GGA-PBEsol gives ordered Co2AlSi1.5Ge0.5 (Cm, No. 8) (at 5 GPa) a density of states within about 0.2 eV of the Fermi level of 0.292 states/eV per atom.

AM05 predicts that SrAuSn2 (Cmcm, No. 63) has a density of states within about 0.2 eV of the Fermi level of 0.354 states/eV per atom.